At the r2SCAN level, Zr2Ti2Fe2As3 (Amm2) shows an average distance from Zr to its 11 nearest neighbors of 2.886 Å.

According to r2SCAN, Zr2ScPt3Zn3 (Amm2) has an average distance from Zr to its 11 nearest neighbors of 2.942 Å.